Calculated properties

r²SCAN+rVV10 predicts that Fe3Al2Si3 [P-1, triclinic] has a density of 5.34 g/cm³, an energy above competing phases of -22 meV/atom and a cohesive energy of 4.90 eV/atom. r²SCAN+rVV10 predicts that Ni8GaSi [P4/m, tetragonal] has a density of 8.87 g/cm³, a cohesive energy of 4.96 eV/atom and a states at Fermi level of 0.87 per eV per atom.